{"formula": "splitting of surface-bound SiHCl3 into surface-bound SiHCl2 and Cl on the Ni/Si-terminated (111) face of NiSi already carrying 1.7 CH2CHCH2 adsorbates per square nanometer", "case": "lateral cell area: 1.16 nm²", "xc": "harmonic transition-state theory on RPBE//rev-vdW-DF2", "remark": "the saddle is mainly another motion than the bond's breaking; the reactant is unbound in this method, so this means little", "decadic logarithm of the forward rate coefficient in s⁻¹ at 200 °C": 5.2, "decadic logarithm of the forward rate coefficient in s⁻¹ at 300 °C": 6.3, "decadic logarithm of the forward rate coefficient in s⁻¹ at 400 °C": 7.1}
{"formula": "the reaction Ru(EtCp)* + H* → Ru* + EtCpH* on Al/Ru-terminated RuAl(110)", "case": "EtCpH: 1-ethylcyclopentadiene", "xc": "harmonic transition-state theory on r2SCAN+rVV10//rev-vdW-DF2", "remark": "the same calculation in rev-vdW-DF2 missed its lab check on barriers; DFT didn't follow the whole path; the slab's lower magnetic state isn't used", "common logarithm of the rate constant of the forward reaction in s⁻¹ per site, at 200 °C and unit coverages": -12.0, "common logarithm of the rate constant of the forward reaction in s⁻¹ per site, at 300 °C and unit coverages": -7.8, "common logarithm of the rate constant of the forward reaction in s⁻¹ per site, at 400 °C and unit coverages": -4.8, "lg(k_rev/s⁻¹) at 300 °C, site-normalised, unit coverages": 7.5}
{"formula": "reaction Cu(P(CH3)3)(acac)* → Cu(acac)* + P(CH3)3* on Al-terminated θ-CuAl2(001) precovered with 5.5 CH3 per nm²", "case": "1.83 nm² cell, acac: acetylacetonate", "xc": "harmonic transition-state theory on RPBE//rev-vdW-DF2", "remark": "the surface itself rearranges; the layer rearranges into a higher form than its reference, and a lower one may exist; it may split as it lands; the saddle has no imaginary mode on a rigid slab; may be too fast, as any rise to the separated fragments isn't counted; further bonds break past the saddle; the reactant is unbound in this method, so this means little", "decadic logarithm of the forward rate coefficient in s⁻¹ at 200 °C": -10.3, "decadic logarithm of the forward rate coefficient in s⁻¹ at 300 °C": -6.5, "decadic logarithm of the forward rate coefficient in s⁻¹ at 400 °C": -3.8}
{"formula": "the reaction Ir(MeCp)(cod)* → Ir(cyclo[CCH2CH2CHCHCH2CH2CH])(MeCp)* + H* on Ir(111) precovered with 5.6 CO per nm²", "case": "1.61 nm² cell, cod: 1,5-cyclooctadiene", "xc": "harmonic transition-state theory on rev-vdW-DF2", "remark": "this method missed its lab check on clean surfaces' barriers; may be too fast, as any rise to the separated fragments isn't counted", "decadic logarithm of the forward rate coefficient in s⁻¹ at 200 °C": 8.4, "decadic logarithm of the forward rate coefficient in s⁻¹ at 300 °C": 9.2, "decadic logarithm of the forward rate coefficient in s⁻¹ at 400 °C": 9.9}